Simulation summary

DFT (r2SCAN) predicts that an O atom (bonded to 1 In and 2 Ga; to 3 In and 1 Ga without the defect; 2.45 Å from the defect) at an O vacancy with one H 2.6 Å away (charge -1; as H on metal; the missing O was bonded to 3 In and 1 Ga; the metals nearest to the vacant site are In at 1.7 Å, Ga at 2.2 Å, In at 2.2 Å, Ga at 2.5 Å and Ga at 3.5 Å) in a-InGaO (In:Ga = 2:1) (remark: not checked against measurements; a learned potential made the glass; metals trap two of the electrons, and in HSE06 such forms are almost never as stable as charge +1; without the cell's charged background, about 0.2 eV higher per unit of positive charge; with the core hole its sign may differ) has an O 1s XPS binding energy shift (initial-state approximation) referenced to the mean of all O sites in the defect-free film of -0.32 eV and an initial-state oxygen 1s core-electron binding energy minus that of the same atom without the defect of -0.19 eV. DFT (r2SCAN) gives an O atom (bonded to 1 In and 3 Zn; 3.82 Å from the defect) at interstitial H (charge +1; as a hydroxyl; nearest metals In at 2.5 Å, Ga at 2.5 Å, Zn at 2.9 Å, In at 2.9 Å and In at 3.1 Å) in amorphous phase of In-Ga-Zn-O with 5:1:3 cation stoichiometry (remark: not checked against measurements; a learned potential made the glass; includes a lasting rearrangement of the glass; without the cell's charged background, about 0.2 eV higher per unit of positive charge; with the core hole its sign may differ) an O 1s XPS binding energy shift (initial-state approximation) referenced to the mean of all O sites in the defect-free film of -0.03 eV and an initial-state oxygen 1s core-electron binding energy minus that of the same atom without the defect of 0.01 eV. DFT (r2SCAN) predicts that an O atom (bonded to 1 Ga and 2 Zn; 3.04 Å from the defect) at interstitial H (charge -1; as H on metal; nearest metals Zn at 1.6 Å, Zn at 1.7 Å, Zn at 2.5 Å, Zn at 3.0 Å and Ga at 3.0 Å) in amorphous Ga-Zn oxide (Ga:Zn = 1:5) (remark: not checked against measurements; a learned potential made the glass; usually not the lowest form at this charge; includes a lasting rearrangement of the glass; without the cell's charged background, about 0.2 eV higher per unit of positive charge; with the core hole its sign may differ) has an O 1s XPS binding energy shift (initial-state approximation) referenced to the mean of all O sites in the defect-free film of -0.41 eV and an initial-state oxygen 1s core-electron binding energy minus that of the same atom without the defect of 0.13 eV. DFT (r2SCAN) predicts that an O atom (neighbours Ga at 1.77 Å (which has 4 O), Ga at 1.90 Å (5 O); 3.57 Å from the defect) at an O vacancy holding one H (charge -1; as H on metal; the missing O was bonded to 3 Ga; nearest metals Ga at 1.6 Å, Ga at 2.1 Å, Ga at 2.2 Å, Zn at 3.2 Å and Ga at 3.6 Å) in a-GaZnO (Ga:Zn = 5:1) (remark: not checked against measurements; a learned potential made the glass; metals trap two of the electrons; without the cell's charged background, about 0.2 eV higher per unit of positive charge; with the core hole its sign may differ) has an O 1s XPS binding energy shift (initial-state approximation) referenced to the mean of all O sites in the defect-free film of -1.13 eV and an initial-state oxygen 1s core-electron binding energy minus that of the same atom without the defect of -0.78 eV.